First-principles data

When Hf2ScRh2In3 (Ama2) is calculated with OFR2 (remark: doubtful: it includes the strain energy of another functional's geometry), the energy of mixing from Hf3Rh2In3 and Sc3Rh2In3 in the P-62m structure is -2.954 meV/atom.